Computed values

According to HSE06, the (001) facet of MgHf5Ir6 (Immm) (film thickness 13.0 Å) has a work function of 4.57 eV.

According to TM, a (10-10) film of Au5Al (about 13 Å thick ({11-20} on the underlying hexagonal axes)) (remark: doubtful) has a work function of 4.91 eV.

At the HISS level, the (101) facet of ordered Zr2Ge0.5Si0.5 (P4/mcc) (film thickness 6.2 Å) shows a work function of 3.24 eV.

At the r2SCAN level, the (0001) facet of Ti4Al3 (P63/m) (film thickness 11.2 Å) shows a work function of 4.32 eV.

At the PBEsol level, a (100) thin film of RuCuAl4 (film thickness ~12 Å) shows a work function of 4.30 eV.

At the HSE06 level, the (110) facet of MgSc3Ni2 (P4/mmm) (film thickness 8.9 Å) shows a work function of 3.40 eV.

At the r2SCAN level, a (100) thin film of LaAgAsF (~8 Å thick, indexed on the ordered crystal's axes, outermost F replaced by H) shows a work function of 3.61 eV.

At the HSEsol+SOC level, the (110) facet of ordered Ta0.5Nb0.5W (P4/mmm) (film thickness 6.8 Å) shows a work function of 4.95 eV.